DFT results

With MACE-MPA-0 (machine-learned potential), we obtain for CoPt3(110) (Pmmm) (8.8 Å thick film) a surface energy of 1.75 J/m2. Calculations on Hf2AgAuCu8 (P-4m2) with PBEsol yield a density of states within about 0.4 eV of the Fermi level of 0.432 states/eV per atom and an energy of mixing from HfAuCu4 and HfAgCu4 in the F-43m structure of -1.120 meV/atom. With HSE06, we obtain for the (11-20) surface of AuAg3In (R3m) (7.4 Å film) (remark: doubtful: it includes the strain energy of another functional's geometry) a surface energy of 0.63 J/m2. Calculations on La2Rh2In (Cmce) with r2SCAN yield a formation energy of -0.78 eV/atom. With r2SCAN, we obtain for Ge substituting for Al (site 1 of 2) in MgZr12Al3 (P4/mmm) (1 in 6) a substitution energy of -0.25 eV. Calculations on Zr4RuRh(110) (P4/mmm) (9.3 Å thick film) with LDA yield a calculated band gap of 0.00 eV. With r²SCAN+D3(BJ), we obtain for a substitutional Sc impurity at the La site in Sr2LaTaO6 (P21/c) (1 of 4 replaced) a substitution energy of -0.73 eV. Calculations on Ni7PtSi4 (I-42m) with PBEsol yield a volume of 12.5 Å³/atom. Calculations on Mg2NiGa8 (Cmmm) with N12 yield a density of states within about 0.4 eV of the Fermi level of 0.365 states/eV per atom. With SevenNet-0 (machine-learned potential), we obtain for a neutral Ta-site vacancy (next to 4 Au, 4 Nb and 6 Ta) in Ta3Nb2Au (P4/mmm) (relative to the pure elements, supercell of 24 atoms) a formation energy of 1.56 eV. Calculations on a neutral Zr-site vacancy in Zr2TiIn (P4/mmm) (32-atom host supercell) with PBEsol yield a density of states within about 0.4 eV of the Fermi level of 1.125 states/eV per atom. With PBEsol, we obtain for the (010) surface of Co2PtNi3 (Amm2) (6.4 Å film) (remark: doubtful) a density of states within about 0.2 eV of the Fermi level of 1.296 states/eV per atom.